Calculated properties

Formula  Space group  Case  Method  Remark  Result
the reaction SiH3N(CH3)2* → N(CH3)2* + SiH3* on Ni/Si-terminated NiSi(111) precovered with 8.6 CO per nm²  -  1.16 nm² cell  harmonic transition-state theory on rev-vdW-DF2  this method missed its lab check on clean surfaces' barriers; the surface itself rearranges; the layer rearranges into a higher form than its reference, and a lower one may exist; only an estimate, as no saddle converged; may be too fast, as any rise to the separated fragments isn't counted  log10 of the forward rate constant in s⁻¹ (200 °C) -16.7; log10 of the forward rate constant in s⁻¹ (300 °C) -12.1; log10 of the forward rate constant in s⁻¹ (400 °C) -8.9; log10 of the reaction probability per collision from the gas (300 °C, if the layer doesn't block it) -25.0
a free-standing (101) film of 12 cation layers cut from non-polar orthorhombic (Pbcn) Hf0.5Zr0.5O2  -  indexed on a 4.9 × 5.7 × 5.2 Å cell, Hf and Zr in alternate planes, bare  one-shot HSE06 on r2SCAN+rVV10 orbitals and geometries  not checked against measurements; it may have no barrier to the lower form; only metastable  surface energy (mean of both faces) 1.5 J/m²; energy relative to the bulk monoclinic (P21/c) phase 408.1 meV per cation
O-precovered Mo(110) (0.5 ML, 3-fold hollows, 2×1 overlayer)  -  reaction SiH3(NiPr2) → SiH3* + NiPr2* (dissociative adsorption), 1.12 nm² supercell  r2SCAN+rVV10  -  Si-N distance at the transition state (a bond that the reaction breaks) 2.57 Å; lower bound on the transition state's imaginary frequency 141 cm-1
bare AlN(10-10)  -  ordered monolayer of the thiol C4H10S (R-SH → RS* + H*, R = butyl, H* on a surface anion)  rev-vdW-DF2  not checked against measurements; a small difference, which magnifies errors  reaction energy per added molecule (on going from 2.59 to 3.24 per nm², negative if favourable) -3.4 eV; reaction energy per added molecule (on going from 3.24 to 4.32 per nm², negative if favourable) -2.9 eV
amorphous In-Ga-Zn oxide (In:Ga:Zn = 3:1:2)  -  O atom (bonded to 1 In and 2 Ga; 3.93 Å from the defect) at an O vacancy holding one H (charge -1; as H on metal; the missing O was bonded to 3 In; nearest metals In at 1.9 Å, In at 2.2 Å, In at 2.2 Å, Zn at 3.5 Å and Zn at 3.5 Å)  HSE06 on r2SCAN geometries  such values missed their lab check; a learned potential made the glass; it may ionize in a larger cell; metals trap two of the electrons, and in HSE06 such forms are almost never as stable as charge +1; includes a lasting rearrangement of the glass  quadrupole coupling C_Q of ¹⁷O 4.87 MHz
Pt(111)/wz-Al0.67Sc0.33N(0001)/Pt(111) heterostructure under short-circuit conditions  -  8 cation planes thick, ordered alloy with zigzag chains of the rarer cation, fcc Pt strained to fit the film, abrupt single-domain model, with Ga in place of all the outermost cations at its top interface  LDA on r2SCAN+rVV10 geometries  not checked against measurements; such voltages were far off in lab checks, mostly with the wrong sign  built-in voltage (top electron barrier minus bottom, at zero displacement field) -0.04 V
CoSi2  Fm-3m  Co randomly substituted for Si, 2.9 per 100 lattice sites, i.e. 4% of the Si sublattice, ferromagnetic initialization  r2SCAN on PBEsol geometries  this functional tends to overestimate metals' moments  mean size of an atom's magnetic moment 0.08 μB; largest size of an atom's magnetic moment 1.72 μB
Si(SiH3)(OH)2-H + HF + H3O⁺ (aq), Si-H bond cleavage (Si cluster)  -  associative route in 1 M pre-associated etchant with 3 extra explicit solvent waters  DLPNO-CCSD(T)/CBS//B3LYP-D4 plus ωB97M-V/SMD solvation  this method missed its lab check  Gibbs energy of the reactant complex relative to the separated reactants (25 °C) 22.9 kJ/mol; Gibbs energy of the first transition state relative to the separated reactants (Si-F forms and 3 H transfers, 25 °C) 59.3 kJ/mol; Gibbs energy of the intermediate relative to the separated reactants (adduct, 25 °C) 7.9 kJ/mol; Gibbs energy of the second transition state relative to the separated reactants (Si-H breaks and 2 H transfers, 25 °C) 72.9 kJ/mol; Gibbs energy of the product complex relative to the separated reactants (25 °C) -93.1 kJ/mol
fluorinated m-HfO2(001) with a bridging-F coverage of 7.6 nm⁻², subsequently modified by exchanging O for 2 F at 0.9 nm⁻²  -  recoil ejection of HfF from the surface, 27.05 eV recoil along the outward surface normal applied to HfF as a unit, bridging ligands included, 5 Hf-O, 1 Hf-F and 1 F-Hf surface bonds, Hf 2.23 Å beneath the topmost atom, 1.06 nm² supercell, T = 0 K, single MD trajectory  r2SCAN molecular dynamics  -  angle of its flight from the normal (as the HfF2O comes clear) 30 degrees; kinetic energy of its lateral motion (as the HfF2O comes clear) 1.51 eV; kinetic energy of its rotation and vibration (as the HfF2O comes clear) 1.24 eV; kinetic energy of the slab (as the HfF2O comes clear) 4.52 eV; largest displacement in the slab (as the HfF2O comes clear) 5.05 Å
the gas-phase dissociative electron attachment e⁻ + Cu(nacnac)(NCMe) → Cu(NCMe) + nacnac⁻  -  NCMe: acetonitrile, nacnac: N,N'-dimethyl-2,4-pentanediiminato  B2GP-PLYP-D3(BJ)//ωB97X-D3(BJ)  not checked against measurements  thermochemical threshold energy at 0 K 2.64 eV
RuAl  Pm-3m  Os diffusion via vacancies, Al-site substitutional–vacancy pair, vacancy also on the Al site  r2SCAN  not checked against measurements; an upper bound; a lower path may be missing; activation energies built on it missed their lab check  migration barrier (in all three dimensions) 4.37 eV; top of the highest hop in which the guest moves (above the lowest guest-vacancy pair) 2.34 eV
Ta(CH3)3Cl2* → Ta(CH3)2Cl2* + CH3* on H-precovered, Si-terminated TaSi2(10-12) (13.8 H/nm²)  -  supercell area of 1.53 nm²  r2SCAN+rVV10//rev-vdW-DF2  the same calculation in rev-vdW-DF2 missed its lab check on clean surfaces' barriers; the surface itself rearranges  activation barrier from the adsorbed reactant 0.96 eV; energy of the transition state relative to the gas-phase reactant 0.34 eV
reaction Si3H8* → SiH3SiHSiH3* + H* on Ni-terminated δ-Ni2Si(100) (axes b < a < c) precovered with 2.9 CH2CHCH2 per nm²  -  supercell area of 1.05 nm²  rev-vdW-DF2  this method missed its lab check on clean surfaces' barriers; the layer rearranges into a higher form than its reference, and a lower one may exist  energy of the transition state relative to the gas-phase reactant -1.89 eV; energy of the transition state less that on the clean surface, both relative to the gas 1.11 eV
beta-Ga2O3  -  Sn–N defect pair (Sn_{Ga}–N_{O}), ground-state structure at each charge state q  r2SCAN  not checked against measurements  relaxation volume (charge 0) 9.1 Å³; slope of the formation energy with tensile biaxial strain in the (001) plane (charge 0) -154 meV/%; slope of the formation energy with tensile strain under uniaxial stress along [100] (charge 0) -41 meV/%
a-InZnO (In:Zn = 2:1)  -  Zn atom (bonded to 4 O; 2.44 Å from the defect) at interstitial H (charge -1; as a hydroxyl; nearest metals Zn at 2.3 Å, Zn at 2.4 Å, Zn at 2.7 Å, In at 2.7 Å and In at 3.0 Å)  HSE06 on r2SCAN geometries  such values missed their lab check; a learned potential made the glass; it may ionize in a larger cell; metals trap two of the electrons, and in HSE06 such forms are almost never as stable as charge +1  quadrupole coupling C_Q of ⁶⁷Zn 35.8 MHz
bare MgO(100)  -  Al atom (bonded to O and 2 C, and to O of the surface) of intact adsorbed AlMe2(OiPr), coverage 0.71 per nm²  HSE06 ΔSCF on r2SCAN+rVV10 geometries  its lab check passed, but had no case like this; its calibration, in a metal, may not carry over  core-level Al 2p3/2 binding energy (from the vacuum level of the adsorbate-free surface, calibrated to one measured line) 77.16 eV